Q: What does r²SCAN+SOC give for TiZrGe2Si2 (space group F222)?
A: The density of states within about 0.2 eV of the Fermi level is 0.340 states/eV per atom.

Task: estimate the r²SCAN+rVV10 result for MoNAs (space group Cmc21).
Answer: volume 12.5 Å³ per atom

Q: What does r²SCAN+SOC give for MgYGaGe2 (space group P3m1)?
A: The volume is 21.7 Å³ per atom.

Task: estimate the PBEsol result for Pt4S2SeOTe4 (space group Cm).
Answer: density of states within about 0.4 eV of the Fermi level 0.288 states/eV per atom

Q: What does DD-RSH-CAM give for half-Heusler TaIrGe (same cell size and shape as TaIrSi)?
A: The calculated smallest direct gap is 2.118 eV.

Q: What does PBEsol give for CsRbSe (space group F-43m)?
A: The bulk modulus is 14 GPa.

Q: What does PBEsol give for SrNiMn2 (space group R3m) (remark: not the ground state)?
A: The elastic constant C12 is 44.53 GPa, the elastic constant C13 is 21.58 GPa, the elastic constant C33 is 95.45 GPa, the elastic constant C44 is 16.49 GPa, the largest spin moment on one atom is 2.912 μB and the Poisson's ratio (Hill average) is 0.289.

Task: estimate the PBEsol result for Ca2PdNiZn (space group Imm2) (-1.5% biaxial strain parallel to (001)).
Answer: volume 19.3 Å³ per atom

Task: estimate the PBEsol result for Sc7InO12 (space group Pm).
Answer: lowest optical phonon at the zone centre (negative if imaginary) 13.97 cm⁻¹, mean electronic relative permittivity 5.631 and long-wavelength refractive index (mean over directions) 2.373

Q: What does BEEF-vdW give for TaNbCu3Al3 (space group P4mm)?
A: The density of states within about 0.2 eV of the Fermi level is 0.536 states/eV per atom.

Q: What does rSCAN give for AlBN2 (space group P-4m2) (+1% biaxial strain parallel to (001))?
A: The energy relative to the unstrained cell is 2.433 meV/atom and the mean in-plane stress, positive in tension is 5.225 GPa.

Q: What does rVV10 give for Cd2STe (space group R-3m) (at 2 GPa)?
A: The density of states within about 0.2 eV of the Fermi level is 0.268 states/eV per atom and the mean Fermi velocity is 5.060 10⁵ m/s.